K₂GaH₅ (P4/mmm) | r2SCAN | theoretical VBM–CBM gap 1.48 eV
L21 ScCu₂In, biaxial ε_∥ = -1%, (001) plane | HSE06 (remark: without LO-TO splitting) | highest phonon wavenumber at q = 0 (without LO–TO splitting) 238 cm⁻¹
PbZn₂HgSe₂Te₂ (Cm) | LDA (remark: without LO-TO splitting) | highest phonon wavenumber at q = 0 (without LO–TO splitting) 222 cm⁻¹
SnP₂ (Pa3̄) | optB88-vdW | near-Fermi-level density of states (DOS, window half-width ≈ 0.4 eV) 0.250 states/eV per atom
CN (Pnnm), (010) plane strained biaxially by +1%, remaining dimensions unchanged | r2SCAN | average nearest-neighbour interatomic distance 1.439 Å | d_min(N–first shell) 1.439 Å | maximum distance from N to its first-shell neighbors 1.489 Å
LaRu2Zn2C (P4/mmm) | r2SCAN | atomic volume 15.8 Å3/atom
Li3ScBi2 (P-3m1), on the lattice of Li3TbBi2 | PET-OMat-S (machine-learned potential) | lowest zone-centre optic mode frequency (negative when imaginary) 58.83 cm⁻¹
BeZnPb2As4 (I-42m) | r2SCAN | ρ_calc 6.533 g/cm^3 | average nearest-neighbour interatomic distance 2.417 Å | lattice parameter a 5.897 Å | cell length c 11.53 Å | average Pb-site bond length (4 nearest neighbors) 2.705 Å
Ba3As5PN8O6 (P1) | PBEsol (remark: doubtful: the cell isn't fully relaxed) | bulk modulus 73 GPa
HfRuNiSi₂ (I4̄m2) | r²SCAN+rVV10 | formation energy per atom -0.76 eV atom⁻¹
In₃Ga₅P₈ (R3m) | AM05 (remark: doubtful: it includes the strain energy of another functional's geometry) | formation energy per atom -0.30 eV atom⁻¹
CoNi₃Pd₂ (P2/m) | PBEsol | bulk modulus 217 GPa
CuHg₂AlS₄ (I4̄2m) | r²SCANh+SOC | theoretical lowest direct bandgap 1.290 eV
BiSAt (P2₁/m) | PET-MAD-S 1.6+D3(BJ) (machine-learned potential) (remark: doubtful: it relaxed to a cell whose proportions differ from the given one's by over 8%) | lowest zone-centre optic mode frequency (negative when imaginary) 37.55 cm⁻¹
AlB2-type VB₂ (P6/mmm) | BEEF-vdW | out-of-plane (c-axis) ρλ product 6.261 10⁻¹⁶ Ω m²
V₃Nb₃Pt₂ (R32) | r2SCAN | ρ_calc 10.97 g/cm^3 | average nearest-neighbour interatomic distance 2.558 Å | lattice parameter a 7.049 Å | cell length c 8.670 Å | average V-site bond length (14 nearest neighbors) 2.893 Å
In₅PSb₄ (R3m), biaxial ε_∥ = -3%, (0001) plane | BLYP | theoretical VBM–CBM gap 0.00 eV
CuAgHgSiTe₄ (I4̄) | HSE12 | hole eff. mass (directional harmonic avg.) 0.211 m0 | enthalpy of mixing ΔH_mix from the I4̄2m end members Cu₂HgSiTe₄ and Ag₂HgSiTe₄ 2.053 meV atom⁻¹
TaNb₆VSe₄ (I4mm) | HSE03+SOC | theoretical VBM–CBM gap 0.00 eV
LiAl2BiO6 (R3) | r2SCAN (remark: doubtful) | hole eff. mass (directional harmonic avg.) 1.871 m0
MgGeN₂ (R3̄m), biaxial ε_∥ = -3%, (101̄0) plane | r2SCAN | cell length c 14.42 Å | ρ_calc 5.786 g/cm^3 | average nearest-neighbour interatomic distance 2.023 Å | d_min(Mg–first shell) 2.129 Å | maximum distance from Mg to its first-shell neighbors 2.176 Å | strain component in the direction normal to (101̄0) 1.370 % [measured: unstrained MgGeN2 (Pna21): density = 4.41 g/cm³ (X-ray density, X-ray powder diffraction)]
MnRhPtIn (F4̄3m) | rSCAN (remark: doubtful: it includes the strain energy of another functional's geometry) | formation energy per atom -0.58 eV atom⁻¹
Zn₂Cd₂Se₂TeS (P1) | PBEsol | average electron effective mass 0.08 m0
AlGa₃N₃Sb (Cm) | PBEsol | bulk modulus 49 GPa
BaS₂ (Immm) | PBEsol | theoretical lowest direct bandgap 1.233 eV
sulvanite-type Cu3VTe4 (P-43m) | PET-OMAD-S (machine-learned potential) | bulk modulus 29 GPa
B11 TiAu (P4/nmm) | HSE12 (remark: without LO-TO splitting) | highest phonon wavenumber at q = 0 (without LO–TO splitting) 314 cm⁻¹
Al5N2PAs2 (R3m), at 4 GPa | PBE0 | theoretical lowest direct bandgap 0.605 eV
NaNbS2 (P-6m2) | PBEsol on HSE06 bands + spin-orbit coupling | orientation-averaged electron mobility at 300 K 129.9 cm²/(V s) | in-plane (basal) electron mobility at 300 K 124.6 cm²/(V s) | c-axis electron mobility at 300 K 140.5 cm²/(V s) | direction-averaged hole drift mobility at 300 K 162.7 cm²/(V s) | μ_h,ab (300 K) 165.1 cm²/(V s) | 300 K hole mobility along the crystallographic c axis 157.8 cm²/(V s)
chalcopyrite ZnSiAs₂ | PBEsol (remark: doubtful) | direction-averaged optical dielectric constant 13.00 | directionally averaged long-wavelength refractive index 3.605 [measured: electronic permittivity = 10.308 (in the basal plane), refractive index = 3.19 (chalcopyrite, at 10600 nm)]
KAuF₄ (I4/mcm) | PBEsol | theoretical VBM–CBM gap 2.47 eV
Li₃PTeSe₃ (Cm) | PBEsol | hole eff. mass (directional harmonic avg.) 0.891 m0 | arithmetic mean of the Voigt and Reuss shear moduli 6.60 GPa | Hill Young's modulus E_H 18.29 GPa | Poisson's ratio from the Hill-averaged bulk and shear moduli 0.385 | polycrystalline longitudinal sound velocity 3.115 km/s